Calculated properties

When Si-Si bond cleavage in SiH2(SiH3)-SiH3 (a cluster model of silicon) by NH2O⁻ in aqueous solution (3 further explicit waters, etchant at 1 mol/L, associative path) is calculated with B3LYP-D4/C-PCM (remark: this method missed its lab check), the Gibbs energy rise at 25 °C (between the two points that set ωB97M-V's barrier) is 76.1 kJ/mol.
When the aqueous cleavage of the Si-C bond of Si(OH)3-CH2SiH3 (a cluster model of SiC or SiCO) by HF with H3O⁺ (3 further explicit waters, etchant at 1 mol/L, its parts already together, dissociative path) is calculated with B3LYP-D4/C-PCM (remark: this method missed its lab check), the Gibbs energy rise at 25 °C (between the two points that set ωB97M-V's barrier) is 149.3 kJ/mol.
We ran B3LYP-D4/C-PCM on acid attack by aqueous H3O⁺ on the silicon nitride model cluster Si(NH2)3-N(SiH3)2 with hydrolysis of its Si–N bond (3 further explicit waters, etchant at 1 mol/L, associative path) (remark: this method missed its lab check; probably overstates the barrier, as another protonated group would leave first; ωB97M-V's Si-N barriers are far below those from measured etch rates) and found that its Gibbs energy rise at 25 °C (between the two points that set ωB97M-V's barrier) is 75.2 kJ/mol.
When hydrolysis of GeH2(SiH3)–SiH3 (a cluster mimicking SiGe) at the Ge–Si bond promoted by NH3(aq) (3 further explicit waters, etchant at 1 mol/L, direct path with no adduct) is calculated with B3LYP-D4/C-PCM (remark: this method missed its lab check; ωB97M-V's barriers for Ge and SiGe are far above those from measured etch rates), the Gibbs energy rise at 25 °C (between the two points that set ωB97M-V's barrier) is 148.4 kJ/mol.